Computed values

interstitial O near the interface of amorphous HfO2 on amorphous InGaZnO4, 0.7 Å into the amorphous InGaZnO4 from interface 2, bonded to 1 Hf + 1 In + 1 O at charge +1, bonded to 2 Hf + 1 In at charge -2; hybrid DFT (HSE06) (remark: one site in one model; this method missed its lab check); Fermi-contact term A_iso for O-17, atom of highest spin density, q = -1: -86.0 MHz